First-principles data

Within transition-state theory on HSE06-D3(BJ)//r²SCAN+rVV10, the reaction O-H* + MoO2Cl2 → O-MoO2Cl* + HCl at a full inhibitor layer of butylsilane (bound by SiH3(nBu) + H* → SiC4H11* + H2; 2.7 per nm²), less one molecule per cell, on a-Al$_2$O$_3$ with an OH site density of 7.2 sites/nm² (surface cell area 1.11 nm², p = 10 Pa) (remark: not checked against measurements; a higher saddle may lie on the way; an unconfirmed saddle; one patch of a glass that a learned potential made; the separated products may be too high; the slab has a lower form; with estimated vibrations) is found to have a log10 of the site-normalized net reaction rate in s⁻¹ at 250 °C, with competing channels neglected of 3.2, a log10 of the site-normalized net reaction rate in s⁻¹ at 400 °C, with competing channels neglected of 2.2 and a log10 of the site-normalized net reaction rate in s⁻¹ at 550 °C, with competing channels neglected of 1.7.
Within r²SCAN+rVV10, the reaction C3H9Si* + H2O → C3H10OSi + H* at a full inhibitor layer of (dimethylamino)trimethylsilane (bound by SiMe3(NMe2) + H* → SiC3H9* + C2H7N; 2.8 per nm²) on wurtzite CoO(0001) with 5.7 bridging OH per nm² (a model of cobalt's native oxide) (1.40 nm² cell) is found to have a length of the new H-O bond in the product of 0.96 Å.
Within transition-state theory on rev-vdW-DF2//r²SCAN+rVV10, HfCl4 adsorbed on a full inhibitor layer of pyridine (bound by pyridine → pyridine*; 1.9 per nm²) on disordered RuO2 layer on Ru(0001), with 3.8 OH per nm² (a model of ruthenium's native oxide) (1.57 nm² cell) (remark: not checked against measurements; its electronic state is in doubt; one patch of a glass that a learned potential made; the reference layer relaxed to a lower form; with estimated vibrations) is found to have an Arrhenius E$_a$ for molecular desorption at 250 °C of 2.41 eV, a log10 of the molecular desorption rate constant in s⁻¹ at 150 °C of -10.0, a log10 of the molecular desorption rate constant in s⁻¹ at 250 °C of -4.5 and a log10 of the molecular desorption rate constant in s⁻¹ at 350 °C of -0.8.
The reaction [C6H6O3P]* + Ru(tmm)(CO)3 → [C6H6O3P]Ru(tmm)(CO)2* + CO (Ru(tmm)(CO)3 = tricarbonyl(trimethylenemethane)ruthenium) at a full inhibitor layer of phenylphosphonic acid (bound by PhPO3H2 → PC6H6O3* + ½ H2; 4.5 per nm²), less one molecule per cell, on pristine (100) surface of TiN (supercell area of 1.78 nm²) was studied in rev-vdW-DF2//r²SCAN+rVV10 (remark: not checked against measurements; a higher saddle may lie on the way), where its saddle-point energy relative to the isolated reactants equals 2.62 eV and its E$_{TS}$ − E$_{IS}$, with the adsorbed state as initial state (IS) equals 3.10 eV.
Within transition-state theory on optB88-vdW//r²SCAN+rVV10, the reaction C6H9* + H2 → BuCCH + H* at a full inhibitor layer of 1-hexyne (bound by BuCCH → C6H9* + ½ H2; 5.4 per nm²) on clean (110) surface of tungsten (surface cell area 1.48 nm², p = 10 Pa) (remark: r2SCAN+rVV10 missed its lab check on layers' densities and losses; a barrierless path may exist; a higher saddle may lie on the way; a lower path may exist; the loss may only thin the layer; the saddle may be that of another motion) is found to have a log10 of the site-normalized net reaction rate in s⁻¹ at 150 °C, with competing channels neglected of -25.1, a log10 of the site-normalized net reaction rate in s⁻¹ at 250 °C, with competing channels neglected of -16.7, a log10 of the site-normalized net reaction rate in s⁻¹ at 350 °C, with competing channels neglected of -12.3 and a log10 of the site-normalized net reaction rate in s⁻¹ at 450 °C, with competing channels neglected of -9.4.
Within transition-state theory on optB88-vdW//r²SCAN+rVV10, tricarbonyl(trimethylenemethane)ruthenium adsorbed on a full inhibitor layer of octylphosphonic acid (bound by OctPO3H2 → PC8H18O3* + ½ H2; 5.4 per nm²), less one molecule per cell, on clean (111) surface of copper (surface cell area 1.48 nm², p = 10 Pa) (remark: not checked against measurements; the reference layer relaxed to a lower form; with estimated vibrations) is found to have a log₁₀ of the equilibrium fractional surface coverage of the undissociated molecule at 250 °C, reactions excluded of -9.4.
The reaction O-H* + Mo(PhEt)2 → O-Mo(PhEt)(PhEt·H)* (Mo(PhEt)2 = bis(ethylbenzene)molybdenum) on Mo native oxide, modeled as a-MoO$_3$ with 4.1 OH/nm² (supercell area of 1.46 nm²) was studied in r²SCAN+rVV10 (remark: not checked against measurements; one patch of a glass that a learned potential made; other bonds change too), where its final-state energy with products adsorbed, relative to reactants at infinite separation equals -1.65 eV.
The reaction Ru(tmm)(CO)3 → Ru(tmm)(CO)2* + CO (Ru(tmm)(CO)3 = tricarbonyl(trimethylenemethane)ruthenium) at a full inhibitor layer of aniline (bound by aniline → aniline*; 3.3 per nm²), less one molecule per cell, on HfO$_2$ (amorphous, 6.7 surface F per nm²) (surface cell area 1.19 nm², p = 10 Pa) was studied in transition-state theory on optB88-vdW//r²SCAN+rVV10 (remark: not checked against measurements; one patch of a glass that a learned potential made; the slab has a lower form; with estimated vibrations), where its log10 of the site-normalized net reaction rate in s⁻¹ at 150 °C, with competing channels neglected equals -13.4, its log10 of the site-normalized net reaction rate in s⁻¹ at 250 °C, with competing channels neglected equals -11.0 and its log10 of the site-normalized net reaction rate in s⁻¹ at 350 °C, with competing channels neglected equals -9.4.
Within r²SCAN+rVV10, tricarbonyl(2,3-dimethylbutadiene)ruthenium adsorbed on hydroxylated rutile SnO$_2$(110), with 4.7 terminal OH and 4.7 bridging OH per nm² (supercell area of 1.29 nm²) (remark: not checked against measurements; sensitive to the slab's thickness) is found to have an E$_{ads}$ of the molecule (negative = bound) of -0.66 eV.
Within transition-state theory on optB88-vdW//r²SCAN+rVV10, the reaction [C4H9S]* + Hf(MeCp)2Me2 → Me* + [C4H9S]Hf(MeCp)2Me (Hf(MeCp)2Me2 = dimethylbis(methylcyclopentadienyl)hafnium) at a full inhibitor layer of butanethiol (bound by BuSH → C4H9S* + ½ H2; 5.7 per nm²) on clean (0001) surface of ruthenium (surface cell area 1.57 nm², p = 10 Pa) (remark: not checked against measurements; a structure isn't fully relaxed; an inhibitor lifts off the surface, over an unknown barrier; from a constrained structure, not a true saddle; the final products' energy is unknown; with estimated vibrations) is found to have a log10 of the site-normalized net reaction rate in s⁻¹ at 150 °C, with competing channels neglected of -35.6, a log10 of the site-normalized net reaction rate in s⁻¹ at 250 °C, with competing channels neglected of -29.5 and a log10 of the site-normalized net reaction rate in s⁻¹ at 350 °C, with competing channels neglected of -25.2.
Within r²SCAN+rVV10, MoCl5 adsorbed on a full inhibitor layer of FC6H4NH2 (bound by FC6H4NH2 → C6H5NF* + ½ H2; 2.6 per nm²) on clean (110) surface of molybdenum (supercell area of 1.54 nm²) (remark: not checked against measurements; the adsorbed precursor is ionized, so this holds only at about one per cell) is found to have an E$_{ads}$ of the molecule (negative = bound) of -2.01 eV.
The reaction [C10H22Si]H* + RuO4 → [C10H22Si]ORuO2(OH)* at a full inhibitor layer of (dimethylamino)dimethyl(octyl)silane (bound by SiMe2(nOct)(NMe2) + H* → SiC10H23* + C2H7N; 2.8 per nm²), less one molecule per cell, on a-SiO$_2$ with an OH site density of 4.1 sites/nm² (supercell area of 1.45 nm²) was studied in optB88-vdW//r²SCAN+rVV10 (remark: not checked against measurements; one patch of a glass that a learned potential made; the reference layer relaxed to a lower form; the slab has a lower form), where its saddle-point energy relative to the isolated reactants equals 0.49 eV, its E$_{TS}$ − E$_{IS}$, with the adsorbed state as initial state (IS) equals 1.06 eV and its final-state energy with products adsorbed, relative to reactants at infinite separation equals -0.97 eV.
The reaction MoO2Cl2 → MoOCl2(H)* + O* (in which the surface's Si-Ge bond parts, with what it took from the surface in brackets, with further changes of bonds) on Si$_{0.5}$Ge$_{0.5}$(100) with Si-OH and Ge-H on every dimer, zigzagging between the two sides of the row (supercell area of 1.22 nm²) was studied in r²SCAN+rVV10 (remark: not checked against measurements; one random arrangement of the alloy; other bonds change too), where its final-state energy with products adsorbed, relative to reactants at infinite separation equals -1.58 eV.
Within r²SCAN+rVV10, the reaction N-H* + Mn(iPr-amd)2 → N-Mn(iPr-amd)* + HiPr-amd (Mn(iPr-amd)2 = bis(N,N'-diisopropylacetamidinato)manganese) on amorphous Si$_3$N$_4$ with surface densities of 4.3 NH$_2$ and 4.3 NH per nm² (supercell area of 2.33 nm²) (remark: one patch of a glass that a learned potential made; the slab has a lower form) is found to have a ZPE(TS) − ZPE(separated reactants) of -0.03 eV.
The reaction Ru(EtCp)(NC4H4) → Ru(NC4H4)* + EtCp* (Ru(EtCp)(NC4H4) = (ethylcyclopentadienyl)(pyrrolyl)ruthenium) on bare TaN(100) (cubic, distorted) (supercell area of 1.54 nm²) was studied in optB88-vdW//r²SCAN+rVV10 (remark: r2SCAN+rVV10 missed its lab check on barriers; a higher saddle may lie on the way; a structure isn't fully relaxed; crowded by its periodic images; its electronic state is in doubt; the adsorbed molecule has a nearly broken bond; the ideal slab's distortion is peculiar to this cell), where its E$_{TS}$ − E$_{IS}$, with the adsorbed state as initial state (IS) equals 1.30 eV.
Within transition-state theory on rev-vdW-DF2//r²SCAN+rVV10, H2 adsorbed on a full inhibitor layer of trimethoxy(propyl)silane (bound by Si(nPr)(OMe)3 + H* → SiC5H13O2* + CH4O; 2.0 per nm²) on amorphous WO$_3$ with an OH density of 4.1 nm⁻², as a model of native W oxide (supercell area of 1.46 nm²) (remark: r2SCAN+rVV10 missed its lab check on layers' densities and losses; one patch of a glass that a learned potential made) is found to have a log10 of the molecular desorption rate constant in s⁻¹ at 250 °C of 12.9, a log10 of the molecular desorption rate constant in s⁻¹ at 350 °C of 12.8 and a log10 of the molecular desorption rate constant in s⁻¹ at 450 °C of 12.8.
The reaction N-H* + Hf(NEtMe)4 → N-Hf(NEtMe)3* + HNEtMe (Hf(NEtMe)4 = tetrakis(ethylmethylamido)hafnium) on NH$_2$/H-terminated Si(100)-(2×1) (one of each per dimer, all NH$_2$ on the same side of the dimer row) (surface cell area 1.18 nm², p = 10 Pa) was studied in transition-state theory on ωB97M-V//r²SCAN+rVV10 (remark: r2SCAN+rVV10 missed its lab check on sticking probabilities; crowded by its periodic images), where its log10 of the site-normalized net reaction rate in s⁻¹ at 150 °C, with competing channels neglected equals 3.4, its log10 of the site-normalized net reaction rate in s⁻¹ at 250 °C, with competing channels neglected equals 1.9, its log10 of the site-normalized net reaction rate in s⁻¹ at 350 °C, with competing channels neglected equals 0.8 and its log10 of the site-normalized net reaction rate in s⁻¹ at 450 °C, with competing channels neglected equals 0.0.
Within r²SCAN+rVV10, the reaction Mo(C6H6)2 → Mo(C6H6)* + C6H6 on amorphous TiO2 with 4.1 OH per nm² (1.46 nm² cell) (remark: this method missed its lab check on barriers; a lower path may exist; a spin crossing wasn't calculated; an electron probably moves on adsorption; one patch of a glass that a learned potential made; the adsorbed molecule is an ion; the saddle covers only part of the step; the saddle may be that of another motion) is found to have an E$_{TS}$ − E$_{IS}$, with the adsorbed state as initial state (IS) of 1.05 eV.
Within RPBE//r²SCAN+rVV10, the reaction HfCp(OMe)3 → Hf(OMe)3* + C5H5* (HfCp(OMe)3 = (cyclopentadienyl)trimethoxohafnium) on clean TiSi$_2$(001) with the C54 structure (supercell area of 1.57 nm²) (remark: r2SCAN+rVV10 missed its lab check on barriers; a higher saddle may lie on the way; the saddle may be that of another motion; the slab has a lower form) is found to have an E$_{TS}$ − E$_{IS}$, with the adsorbed state as initial state (IS) of 0.66 eV and a saddle-point energy relative to the isolated reactants of -0.36 eV.
Bis(ethylcyclopentadienyl)ruthenium adsorbed on a full inhibitor layer of butanethiol (bound by BuSH → C4H9S* + ½ H2; 7.0 per nm²), less one molecule per cell, on clean (111) surface of rhodium (supercell area of 0.99 nm²) was studied in rev-vdW-DF2//r²SCAN+rVV10 (remark: not checked against measurements; its electronic state is in doubt; r2SCAN+rVV10's magnetism here may be an artefact; the reference layer relaxed to a lower form), where its E$_{ads}$ of the molecule (negative = bound) equals -0.63 eV.
Within transition-state theory on rev-vdW-DF2//r²SCAN+rVV10 (no better than guessing on published processes), the initial uptake of tricarbonyl(2,3-dimethylbutadiene)ruthenium with no inhibitor on bare Ru(0001) versus 4H-SiC(0001), with one H on each top Si atom (precursor pressure of 10 Pa) (remark: this method missed its lab check on sticking probabilities; first steps on ideal surfaces, not a film's selectivity; this approach missed its lab check on selectivity; uptake on Ru(0001) may be too high) is found to have a log10(r(Ru(0001))/r(H-terminated SiC)) at 150 °C of 20.6, a log10(r(Ru(0001))/r(H-terminated SiC)) at 250 °C of 17.5 and a log10(r(Ru(0001))/r(H-terminated SiC)) at 350 °C of 15.3.
Within transition-state theory on r²SCAN+rVV10, bis(cyclopentadienyl)ruthenium adsorbed on clean (0001) surface of cobalt (surface cell area 0.84 nm², p = 10 Pa) (remark: crowded by its periodic images; the adsorbed molecule has a nearly broken bond) is found to have a log₁₀ of the equilibrium fractional surface coverage of the undissociated molecule at 250 °C, reactions excluded of 0.0.
Bis(2,4-dimethylpentadienyl)ruthenium adsorbed on clean (111) surface of platinum (supercell area of 1.07 nm²) was studied in r²SCAN+rVV10 (remark: its electronic state is in doubt; the adsorbed molecule has a nearly broken bond), where its change in the cell's dipole moment on adsorption (positive if its positive end points outward) equals 1.13 e Å, its work function change ΔΦ on adsorption equals -1.93 eV, its ZPE correction to E$_{ads}$ equals -0.04 eV and its molar entropy of adsorption (harmonic) at 250 °C and 1 bar equals -233 J/(mol K).
Within transition-state theory on optB88-vdW//r²SCAN+rVV10, the reaction Ru(cymene)(chd·H)* + H2 → Ru(chd·H)(H2)* + cymene (with the co-reactant's H-H bond parted) on AlN(0001), with NH2 on three in four of the top Al atoms and NH3 on the rest, carrying the product of N-H* + Ru(cymene)(chd) → N-Ru(cymene)(chd·H)* (surface cell area 1.00 nm², p = 10 Pa) (remark: not checked against measurements; the polar slab has an unscreened field; the precursor's own reaction is doubtful; the reference surface relaxed to a lower form) is found to have an Arrhenius activation energy for product desorption into the gas phase at 250 °C of 0.81 eV and a base-10 logarithm of the product desorption rate constant in s⁻¹ at 250 °C of 9.6.
HfCl4 adsorbed on a full inhibitor layer of aniline (bound by aniline + OH* → C6H6N* + H2O; 3.3 per nm²), less one molecule per cell, on hydroxylated hexagonal La$_2$O$_3$(0001) (10.0 OH/nm²) (supercell area of 1.20 nm²) was studied in transition-state theory on rev-vdW-DF2//r²SCAN+rVV10 (remark: not checked against measurements; the slab has a lower form; the surface has many forms, and lower ones may exist; with estimated vibrations), where its Arrhenius E$_a$ for molecular desorption at 250 °C equals 1.43 eV, its log10 of the molecular desorption rate constant in s⁻¹ at 150 °C equals 2.2, its log10 of the molecular desorption rate constant in s⁻¹ at 250 °C equals 5.4 and its log10 of the molecular desorption rate constant in s⁻¹ at 350 °C equals 7.6.